{"compound": "SrMgZn2Si2", "space_group": "P-3m1", "system": "(11-20) surface, 6.3 Å film", "method": "MACE-MPA-0 (machine-learned potential)", "surface energy γ [J m-2]": 0.79}
{"compound": "Rb3As2(110) slab", "space_group": "C2/c, #15", "system": "film thickness 18.9 Å", "method": "HSE06", "remark": "doubtful: it includes the strain energy of another functional's geometry", "surface energy γ [J m-2]": 0.16}
{"compound": "ordered Sr2.5Ca0.5Zn2(110) slab", "space_group": "P4/mmm, #123", "system": "film thickness 10.9 Å", "method": "PBEsol", "surface energy γ [J m-2]": 0.57}
{"compound": "RbUAuSe3(110) slab", "space_group": "Cmcm, #63", "system": "film thickness 11.9 Å", "method": "LDA", "remark": "doubtful: it includes the strain energy of another functional's geometry", "surface energy γ [J m-2]": 0.64}
{"compound": "CaGa4(010) slab", "space_group": "C2/m, #12", "system": "film thickness 9.1 Å", "method": "HSE06", "remark": "doubtful: it includes the strain energy of another functional's geometry", "surface energy γ [J m-2]": 0.92}
{"compound": "ScNi2Ge3", "space_group": "I4/mmm", "system": "(101) surface, 7.7 Å film", "method": "r2SCAN", "surface energy γ [J m-2]": 1.51}
{"compound": "RbBaBr3(100) slab", "space_group": "Pmmn, #59", "system": "film thickness 4.9 Å", "method": "LDA", "remark": "doubtful: it includes the strain energy of another functional's geometry", "surface energy γ [J m-2]": 0.24}
{"compound": "ordered CuIn0.5Al0.5SSe(100) slab", "space_group": "C2, #5", "system": "film thickness 8.3 Å", "method": "PBEsol", "surface energy γ [J m-2]": 0.89}
{"compound": "BaAg2SiS2Te2(100) slab", "space_group": "C2, #5", "system": "film thickness 17.8 Å", "method": "PBEsol", "remark": "doubtful: the cells may differ in a second way, such as a distortion that only some of them made, so their differences needn't come from the stated change", "surface energy γ [J m-2]": 0.20}
{"compound": "TiV5", "space_group": "C2/m", "system": "(110) surface, 3.6 Å film", "method": "HSEsol", "remark": "doubtful: it includes the strain energy of another functional's geometry", "surface energy γ [J m-2]": 2.78}
{"compound": "Y3Rh2In", "space_group": "P4/mmm", "system": "(110) surface, 9.5 Å film", "method": "vdW-DF2", "remark": "doubtful: it includes the strain energy of another functional's geometry", "surface energy γ [J m-2]": 0.83}
{"compound": "CuInSn(100) slab", "space_group": "P4/nmm, #129", "system": "film thickness 11.2 Å", "method": "HSE06", "remark": "doubtful: it includes the strain energy of another functional's geometry", "surface energy γ [J m-2]": 0.62}
{"compound": "α-titanium(10-11) slab", "space_group": "P63/mmc, #194", "system": "film thickness 19.8 Å", "experiment": "Ti (P63/mmc): mean surface energy 1.7 J/m²", "method": "PBEsol", "surface energy γ [J m-2]": 2.12}
{"compound": "Tl2TiCl2Br4", "space_group": "C2/m", "system": "(001) surface, 11.7 Å film", "method": "PBEsol", "surface energy γ [J m-2]": 0.06}
{"compound": "La3CuO6", "space_group": "P2/m", "system": "(110) surface, 12.6 Å film", "method": "HSE06", "surface energy γ [J m-2]": 0.71}
{"compound": "BaCa2Sn", "space_group": "Cmcm", "system": "(110) surface, 9.5 Å film", "method": "r2SCAN+SOC", "remark": "doubtful: it includes the strain energy of another functional's geometry", "surface energy γ [J m-2]": 0.69}
{"compound": "MoIr5Al4(101) slab", "space_group": "P4/mmm, #123", "system": "film thickness 5.7 Å", "method": "PET-MAD-S 1.6 (machine-learned potential)", "surface energy γ [J m-2]": 2.91}
{"compound": "Pt3Bi4Te2(10-10) slab", "space_group": "P31m, #157", "system": "film thickness 12.2 Å", "method": "PBEsol", "surface energy γ [J m-2]": 0.75}
{"compound": "Ruddlesden-Popper Sr2TiO4", "space_group": "I4/mmm", "system": "(001) surface, 6.3 Å film", "method": "PBEsol+U", "remark": "doubtful: it includes the strain energy of another functional's geometry", "surface energy γ [J m-2]": 0.74}
{"compound": "LiAg3Cl4", "space_group": "I-42m", "system": "(100) surface, 11.6 Å film", "method": "HSE06", "surface energy γ [J m-2]": 0.28}
{"compound": "ordered Zr0.8Ti0.2In(110) slab", "space_group": "P4/mmm, #123", "system": "film thickness 8.7 Å", "method": "r2SCAN", "surface energy γ [J m-2]": 1.33}
{"compound": "Pd3Ag2Sn(010) slab", "space_group": "Cmmm, #65", "system": "film thickness 6.1 Å", "method": "PET-OMat-S (machine-learned potential)", "surface energy γ [J m-2]": 1.11}
{"compound": "CuCdAlTe3(010) slab", "space_group": "Cm, #8", "system": "film thickness 6.5 Å", "method": "r2SCAN", "surface energy γ [J m-2]": 0.35}
{"compound": "Cs3BP2(110) slab", "space_group": "C2/c, #15", "system": "film thickness 13.2 Å", "method": "LDA", "remark": "doubtful: it includes the strain energy of another functional's geometry", "surface energy γ [J m-2]": 0.28}